DFT results

Compound  Space group  System  Theory  Remark  top zone-centre optical mode [cm^-1]
L12 Fe3Ge  -  uniaxially strained by -2% along [111]  GGA-PBEsol  without LO-TO splitting  299
ClH2HgN  Pmma  +1% strain along the [010] axis, no transverse cell relaxation  DFT-LDA  without LO-TO splitting  3116
CoHf2N  Cmcm  uniaxially strained by -1.6% along [010]  PET-MAD-S 1.6 (machine-learned potential)  without LO-TO splitting  507
AlIn3NP3  Cm  applied [100]–[010] shear of +3.6%  PET-MAD-S 1.6 (machine-learned potential)  without LO-TO splitting  644